Calculated properties

crystal; space group; case; method; remark; result
MgSc2ZrN4; #121; -; DFT-r2SCAN; without LO-TO splitting; highest phonon wavenumber at q = 0 (without LO–TO splitting) 695 1/cm
ordered Pd2Si0.5Ge0.5; #74; -; DFT-PBEsol; -; ΔEf -0.60 eV atom⁻¹
ZnNS3; #12; -; r²SCAN+rVV10+SOC; -; cell volume per atom 17.0 Å^3/atom
Na2LiInBr2Cl4; #1; uniaxial [100] strain of -1.6%; DFT (LDA); -; computed lowest direct bandgap 3.208 eV
Ti4CO; #10; -; DFT-PBEsol; -; cell volume per atom 12.3 Å^3/atom
GaAl2BN4; #160; -; TASK; -; computed band gap 3.81 eV
Au2Cu3AgIn2; #21; -; DFT-PBEsol; -; cell volume per atom 15.8 Å^3/atom
Hf2ZrSe2Te4; #156; uniaxial [11-20] strain of +0.8%; DFT-r2SCAN; -; computed band gap 0.00 eV